Calculated properties

Crystal; System; Theory; Remark; Result
amorphous gallium-zinc oxide (5:1 Ga:Zn); "O atom (bonded to 2 Ga and 1 Zn; 3.07 Å from the defect) at an O vacancy (charge 0; the missing O was bonded to 3 Ga; nearest metals Ga at 1.5 Å, Ga at 1.8 Å, Ga at 2.4 Å, Zn at 3.2 Å and Ga at 3.5 Å)"; HSE06 on r²SCAN geometries; "such values missed their lab check; a learned potential made the glass"; ¹⁷O C_Q 6.06 MHz
gaseous InMe2(dmae); name: (2-dimethylaminoethoxo)dimethylindium; binary-encounter-Bethe (BEB) theory on G0W0 levels//ωB97X-D3(BJ); this method missed its lab check; maximum total electron ionization cross section σ_max 26.9 Å²
In-Ga-Zn oxide (amorphous, 1:3:2 metal atomic ratio); defect-free; r²SCAN; "such values missed their lab check; a learned potential made the glass"; "highest average absolute ⁶⁷Zn quadrupole coupling constant C_Q of 8 quenched models 23.6 MHz; 1σ variation of the mean ⁶⁷Zn C_Q magnitude across 8 quenched samples 1.1 MHz; mean size of the quadrupole coupling C_Q of ⁷¹Ga, mean over 8 quenched samples 16.1 MHz; gallium-71 mean absolute C_Q (min of 8 quenched samples) 14.4 MHz; average magnitude of the ⁷¹Ga quadrupole coupling constant C_Q, maximum of 8 quenched samples 17.9 MHz; 1σ spread of the average magnitude of the ⁷¹Ga nuclear quadrupole coupling constant (C_Q) over 8 quenched structures 1.1 MHz"
Cl interstitial in amorphous Ga-Zn-O (Ga:Zn = 1:2); charge -1, as a chloride ion, with Cl bonded to Zn at 2.31 Å, Zn at 2.33 Å; r²SCAN; a learned potential made the glass; "highest local vibrational mode frequency of the defect (harmonic, frozen host) 268 cm^-1; Bader charge of that Cl -0.64 e"